First-principles data

crystal; symmetry; functional; remark; result
Sn2(PO4)F; P-421m, no. 113; r²SCAN+rVV10; -; "volumetric mass density 4.40 g/cm^3; energy above the convex hull of competing phases 86 meV/atom; E_coh 4.87 eV atom⁻¹"
HfNbMn3Al; P63mc; DFT-r2SCAN; -; net magnetic moment μ 0.00 Bohr magnetons per atom
InAlSnO4; C2/m, no. 12; r²SCAN+rVV10; -; ΔEf -2.19 eV atom⁻¹
zinc-blende MnSe; F-43m; DFT-r2SCAN; not an altermagnet; "current spin polarization along the optimal direction 0.00 %; largest altermagnetic splitting between spin-up and spin-down bands 0.00 eV; average altermagnetic (AM) splitting of opposite-spin bands 0.000 eV"